Calculated properties

When Sr2Cu2BiSb [C2/m] is calculated with PET-OMat-S (machine-learned potential), the bulk modulus is 44 GPa. When AlIn2N2Sb [Cm] is calculated with DFT (r2SCAN), the bulk modulus is 98 GPa. When HfWC [P31m] is calculated with PET-OMAD-S (machine-learned potential), the bulk modulus is 243 GPa. When Mg2Zn3S4O [C2] is calculated with hybrid DFT (HSE06), the bulk modulus is 78 GPa. When CaHgI2 [R-3m] is calculated with WC (remark: doubtful: it relaxed to a cell whose proportions differ from the given one's by over 8%), the bulk modulus is 10 GPa. When BeZn2Hg2Te5 [P1] is calculated with SevenNet-l3i5 (machine-learned potential), the bulk modulus is 42 GPa. When GeAsSe [C2/m] is calculated with PET-OMAD-S+D3(BJ) (machine-learned potential), the bulk modulus is 38 GPa. When Y8TeSeS6 [Immm] is calculated with PET-MAD-S 1.6 (machine-learned potential), the bulk modulus is 83 GPa. We ran DFT (PBEsol) on InAl3P3Sb [R3m] and found that its bulk modulus is 71 GPa. We ran PET-OMat-S (machine-learned potential) on IrFe4Ru4 [I4/mmm] and found that its bulk modulus is 250 GPa. When WMo3P6As2 [Cm] is calculated with DFT (PBEsol), the bulk modulus is 186 GPa. We ran DFT (PBEsol) on Ta5W4Pt [P4/mmm] and found that its bulk modulus is 263 GPa.